Computed values

Within DFT-r2SCAN, protactinium(II) oxide (space group Fm-3m) is found to have a volumetric mass density of 13.78 g/cm3, a formation energy ΔE_cp relative to the most competing phases of 309 meV per atom, a cohesive energy of the solid of 7.17 eV atom⁻¹ and a total density of states (TDOS) at E_F of 1.80 per eV per atom. When it is measured, the density is 13.439 g/cm³ (fcc).

Within DFT-r2SCAN, Mn4UB4 (space group Immm) is found to have a volumetric mass density of 9.09 g/cm3, a formation energy ΔE_cp relative to the most competing phases of 104 meV per atom, a cohesive energy of the solid of 5.12 eV atom⁻¹ and a total density of states (TDOS) at E_F of 0.59 per eV per atom.

CsMnSb (space group P4/nmm) was studied in r2SCAN+rVV10, where its volumetric mass density equals 5.17 g/cm3, its formation energy ΔE_cp relative to the most competing phases equals -112 meV per atom and its cohesive energy of the solid equals 2.88 eV atom⁻¹.

Ba3Ti3O12B2 (space group P-62m) was studied in DFT-r2SCAN, where its volumetric mass density equals 4.99 g/cm3, its formation energy ΔE_cp relative to the most competing phases equals 14 meV per atom and its cohesive energy of the solid equals 6.55 eV atom⁻¹.

Within DFT-r2SCAN, inverse Heusler CoMn2Si is found to have a volumetric mass density of 7.30 g/cm3, a cohesive energy of the solid of 4.28 eV atom⁻¹ and a total density of states (TDOS) at E_F of 0.46 per eV per atom.

Tl3Ca2La3S8 (space group R-3m) was studied in DFT-r2SCAN, where its volumetric mass density equals 5.09 g/cm3, its formation energy ΔE_cp relative to the most competing phases equals 57 meV per atom and its cohesive energy of the solid equals 4.73 eV atom⁻¹.

ReNb4N3H2 (space group P-6m2) was studied in DFT-r2SCAN, where its volumetric mass density equals 9.90 g/cm3, its formation energy ΔE_cp relative to the most competing phases equals 71 meV per atom, its cohesive energy of the solid equals 6.04 eV atom⁻¹ and its total density of states (TDOS) at E_F equals 0.28 per eV per atom.

Within r2SCAN+U+rVV10, manganese(II) tungstate (space group P2/c) is found to have a volumetric mass density of 7.31 g/cm3 and a formation energy ΔE_cp relative to the most competing phases of -106 meV per atom. When MnWO4 (P2/c) is measured, the density is 7.234 g/cm³ (hübnerite, from X-ray cell).

Within optB86b-vdW, SeI2 (space group P42/mnm) is found to have a volumetric mass density of 4.55 g/cm3 and a formation energy ΔE_cp relative to the most competing phases of 111 meV per atom.

PbSnS3 (space group Pnma) was studied in DFT-PBE, where its volumetric mass density equals 5.56 g/cm3, its formation energy ΔE_cp relative to the most competing phases equals 6 meV per atom and its cohesive energy of the solid equals 3.50 eV atom⁻¹. In experiments on it, the density is 6.01 g/cm³ (orthorhombic, calculated from X-ray cell).

LaFe2GeP (space group I4mm) was studied in DFT-r2SCAN, where its volumetric mass density equals 6.78 g/cm3, its formation energy ΔE_cp relative to the most competing phases equals 110 meV per atom, its cohesive energy of the solid equals 4.76 eV atom⁻¹ and its total density of states (TDOS) at E_F equals 0.31 per eV per atom.

Within r2SCAN+U, PbNiF6 (space group R-3) is found to have a volumetric mass density of 5.88 g/cm3 and a formation energy ΔE_cp relative to the most competing phases of -38 meV per atom.